* Cu2HgGeS3Te [Cm], (010) surface, 4.0 Å film: r²SCAN+SOC (remark: doubtful: it includes the strain energy of another functional's geometry) surface formation energy 0.4 J m-2
* (100)-oriented orthorhombic Au₂In₂Bi surface [Cmc2₁, orthorhombic], thickness t = 8.6 Å: HISS (remark: doubtful: it includes the strain energy of another functional's geometry) surface formation energy 0.6 J m-2
* tetragonal STO, W substituting for Ti, 1 out of 8: HSE06 hybrid DFT computed occupied-unoccupied gap 0.000 eV
* (110)-oriented tetragonal ordered MoGe₀.₅Si₁.₅ surface [P4mm, tetragonal], thickness t = 6.8 Å: mBEEF electronic DOS in a window of about ±0.2 eV centered on the Fermi energy 0.636 states/eV per atom